Computed values

r2SCAN+rVV10 run on Ta2CoSi2 (C2/m) finished: plasma frequency ω_p along a = 1.88 eV, plasma frequency along the b axis = 1.86 eV, plasma energy along the c direction = 2.26 eV, maximum plasma frequency over all directions = 2.30 eV
DFT-r2SCAN run on UWO5 (Pcca) finished: formation enthalpy = -2.90 eV atom⁻¹
DFT-r2SCAN run on CuMg4O5 (I4/mmm) finished: mean atomic volume = 9.3 Å³/atom
Boltzmann equation in r2SCAN run on AgTe2 (Pa-3) (remark: without scattering by electrons; metallic, and in good metals electrons carry most of the heat; the lattice part leaves out scattering by electrons, so may be too high) finished: lattice thermal conductivity anisotropy ratio κ_max/κ_min at 300 K (BTE, r2SCAN) = 1.00, κ_lat along the lowest-conductivity axis (T = 300 K, BTE, r²SCAN) = 0.72 W/(m K), r2SCAN direction-averaged lattice thermal conductivity κ_L at 300 K = 0.70 W/(m K)
r2SCAN, for the best-conducting or the mean polarisation run on Ta5GeB2 (I4/mcm) (remark: above a zero of ε1 at 0.64 eV that is too damped to count) finished: lowest plasmon energy for the electric field along the most conductive direction or averaged over directions = 22.25 eV
Boltzmann equation in the hybrid HSE06, with Zn's mass set to 200.6 run on AgZn2AlS4 (I-42m), temperature: 300, mass of: Zn, mass: 200.6 finished: proportion of lattice thermal conductivity due to interband phonon tunnelling at 300 K (Boltzmann transport, HSE06, modified mass for one element) = 1.74 %, HSE06-BTE ratio of four-phonon to total scattering for heat-conducting modes at T = 300 K, with the mass of one atomic species altered = 19.2 %, 50% heat accumulation mean free path Λ_50 at 300 K from the Boltzmann transport equation (HSE06, mass substitution on one element) = 174.7 nm, HSE06 phonon BTE thermal conductivity in the a direction at 300 K with a modified mass for one atomic species = 5.54 W/(m K), HSE06 phonon thermal conductivity in the b direction at 300 K from Boltzmann transport theory with one element's mass artificially altered = 5.54 W/(m K), HSE06 phonon thermal conductivity in the c direction at 300 K from the Boltzmann transport equation with the mass of one atomic species changed = 4.31 W/(m K)
DFT-r2SCAN run on PrThCo4 (012) (Pmmm) finished: vacuum work function = 3.53 eV
DFT-r2SCAN run on Hf4CoGa (P4/nbm) finished: spectral width of the hyperbolic region = 0.00 eV, chroma in the L*a*b* color space = 2, CIE 1976 lightness (L*) = 77.6, a* value = 2, CIELAB b* = 1, lowest principal plasma energy = 2.70 eV
r2SCAN, from the optical spectrum run on Y3Ge3Si2 (Fdd2) finished: free-carrier plasma energy = 2.63 eV
DFT-r2SCAN run on wurtzite-derived CdGeN2 finished: highest principal lattice thermal conductivity (LTC) at 300 K from an r2SCAN phonon BTE calculation = 27.46 W/(m K)
DFT-r2SCAN run on La4Ga3Ge (Pmm2) finished: transport spin polarization (negative if minority spins dominate) = 31 %, ω_p,min over all directions = 1.57 eV, maximum plasma frequency over all directions = 3.16 eV, bulk resistivity times mean free path, ρ_0λ = 32.3 10⁻¹⁶ Ω m², ρλ along the best axis = 17.2 10⁻¹⁶ Ω m², ρλ figure of merit along the least favorable axis = 61.7 10⁻¹⁶ Ω m²
Boltzmann equation in r2SCAN, with Sn's mass set to 28.1 run on Cr4SnS8 (F-43m), temperature: 300, mass of: Sn, mass: 28.1 (remark: without scattering by spins) finished: directionally averaged κ_L at 300 K from the r2SCAN phonon BTE with one element's mass altered = 14.36 W/(m K), lattice thermal conductivity along the most conductive direction at 300 K (BTE, r2SCAN, atomic mass of one element changed) = 14.36 W/(m K), minimum over directions of the lattice thermal conductivity κ_l at 300 K from r2SCAN Boltzmann transport with mass substitution on one element = 14.36 W/(m K), lattice thermal conductivity anisotropy κ_max/κ_min at 300 K with one element's mass changed (BTE, r2SCAN) = 1.00, r2SCAN BTE isotope-pure κ_ph at T = 300 K, averaged over directions, with one element assigned a different mass = 14.54 W/(m K), κ_ph,a (300 K, r2SCAN BTE, modified mass for one atomic species) = 14.36 W/(m K)
Boltzmann equation in r2SCAN+rVV10 run on CdPo (F-43m) (remark: without scattering by electrons) finished: lattice thermal conductivity anisotropy ratio κ_max/κ_min at 300 K (BTE, r2SCAN) = 1.00, κ_lat along the lowest-conductivity axis (T = 300 K, BTE, r²SCAN) = 2.46 W/(m K), κ_l,avg (300 K, phonon BTE, r2SCAN) = 2.46 W/(m K)
Boltzmann equation in r2SCAN, with Hg's mass set to 114.8 run on HgInAsSe (R3m), temperature: 300, mass of: Hg, mass: 114.8 (remark: without scattering by electrons) finished: directionally averaged κ_L at 300 K from the r2SCAN phonon BTE with one element's mass altered = 1.99 W/(m K), lattice thermal conductivity along the most conductive direction at 300 K (BTE, r2SCAN, atomic mass of one element changed) = 2.12 W/(m K), minimum over directions of the lattice thermal conductivity κ_l at 300 K from r2SCAN Boltzmann transport with mass substitution on one element = 1.71 W/(m K), lattice thermal conductivity anisotropy κ_max/κ_min at 300 K with one element's mass changed (BTE, r2SCAN) = 1.24, r2SCAN BTE isotope-pure κ_ph at T = 300 K, averaged over directions, with one element assigned a different mass = 1.99 W/(m K), κ_ph,a (300 K, r2SCAN BTE, modified mass for one atomic species) = 2.12 W/(m K)
r2SCAN+U run on SrV2O6 (C2/c) finished: net magnetization = 0.00 μ_B/atom
r2SCAN+rVV10 run on Y3Bi2Se (C2/m) finished: formation enthalpy = -1.42 eV atom⁻¹